{"compound": "CrInMo2O6", "space_group": "R3", "method": "r2SCAN+U", "largest atomic magnetic moment [μ_B]": 2.45, "saturation magnetisation μ_0M_s [T]": 0.30, "magnetic energy difference ΔE = E_other − EFM (lowest-energy other order) [meV per magnetic atom]": -115}
{"compound": "NbSe2V2", "space_group": "I4/mmm", "method": "r2SCAN+rVV10", "remark": "the magnetic order is undecided", "largest atomic magnetic moment [μ_B]": 0.89, "saturation magnetisation μ_0M_s [T]": 0.00, "Fermi-level spin polarization magnitude [%]": 0.00}
{"compound": "Li2Cu2O3", "space_group": "P21/m", "method": "DFT (r2SCAN)", "largest atomic magnetic moment [μ_B]": 0.59, "saturation magnetisation μ_0M_s [T]": 0.00}
{"compound": "Ni2O5Sc2", "space_group": "Cmc21", "method": "r2SCAN+U", "largest atomic magnetic moment [μ_B]": 1.67, "saturation magnetisation μ_0M_s [T]": 0.00, "magnetic energy difference ΔE = E_other − EFM (lowest-energy other order) [meV per magnetic atom]": -44.5}